DFT results

Crystal	Space group	Functional	Result
tetragonal Mg4NiPt5 intermetallic	No. 123	r2SCAN	states at the Fermi level per eV per atom of its element (Ni 3d) 1.75; states at the Fermi level per eV per atom of its element (Pt 5d) 0.28
tetragonal VW2Cr intermetallic	No. 123	r2SCAN	states at the Fermi level per eV per atom of its element (V 3d) 0.40; states at the Fermi level per eV per atom of its element (W 5d) 0.21; states at the Fermi level per eV per atom of its element (Cr 3d) 0.43
tetragonal MgNi2Al2 intermetallic	No. 127	r2SCAN	states at the Fermi level per eV per atom of its element (Ni 3d) 0.35; states at the Fermi level per eV per atom of its element (Al 3p) 0.26
SrFeRhP2	I-4m2	r2SCAN	states at the Fermi level per eV per atom of its element (Sr 4d) 0.42; states at the Fermi level per eV per atom of its element (Fe 3d) 1.65; states at the Fermi level per eV per atom of its element (Rh 4d) 0.90; states at the Fermi level per eV per atom of its element (P 3p) 0.40
trigonal Mn4FeGe3 (manganese iron germanide)	No. 162	r2SCAN	states at the Fermi level per eV per atom of its element (Mn 3d) 0.39; states at the Fermi level per eV per atom of its element (Fe 3d) 0.63; states at the Fermi level per eV per atom of its element (Ge 4s) 0.036; states at the Fermi level per eV per atom of its element (Ge 4p) 0.16
Ag7Al3	C2/m	r2SCAN	states at the Fermi level per eV per atom of its element (Ag 4d) 0.048; states at the Fermi level per eV per atom of its element (Al 3p) 0.45
monoclinic PtCuSb4 (platinum copper antimonide)	No. 14	r2SCAN	states at the Fermi level per eV per atom of its element (Pt 5d) 0.23; states at the Fermi level per eV per atom of its element (Cu 3d) 0.19; states at the Fermi level per eV per atom of its element (Sb 5s) 0.064; states at the Fermi level per eV per atom of its element (Sb 5p) 0.45
orthorhombic Ba4MgAg3 intermetallic	No. 25	r2SCAN	states at the Fermi level per eV per atom of its element (Ba 5d) 0.97; states at the Fermi level per eV per atom of its element (Ag 4d) 0.025
hexagonal Dy5Sb3 (dysprosium antimonide)	No. 193	r2SCAN+rVV10	states at the Fermi level per eV per atom of its element (Dy 5d) 0.96; states at the Fermi level per eV per atom of its element (Sb 5s) 0.006; states at the Fermi level per eV per atom of its element (Sb 5p) 0.083
tetragonal Ti3Cu4Si6 (titanium copper silicide)	No. 139	r2SCAN	states at the Fermi level per eV per atom of its element (Ti 3d) 0.71; states at the Fermi level per eV per atom of its element (Cu 3d) 0.061; states at the Fermi level per eV per atom of its element (Si 3p) 0.13
Pt6Cu2B	Fm-3m	r2SCAN	states at the Fermi level per eV per atom of its element (Pt 5d) 0.94; states at the Fermi level per eV per atom of its element (Cu 3d) 0.24; states at the Fermi level per eV per atom of its element (B 2p) 0.23
orthorhombic CoNiB (cobalt nickel boride)	No. 43	r2SCAN	states at the Fermi level per eV per atom of its element (Co 3d) 0.81; states at the Fermi level per eV per atom of its element (Ni 3d) 0.75; states at the Fermi level per eV per atom of its element (B 2p) 0.10